Computed values

r²SCAN+rVV10 run on La5InTe4 (I4/m) finished: bulk modulus = 56 GPa